Computed values

c-silicon, Zn–Fe defect pair (Zn<sub>Si</sub>–Fe<sub>i</sub>), charge 0, spin 2, about Cs symmetry, nucleus: Si with 4 Si at 2.36 to 2.41 Å and 1 Fe at 2.75 Å, 2.75 Å from the atom with the most spin; DD-PBE0 on HSE06 geometries; Voronoi spin population of the atom 0.032 electrons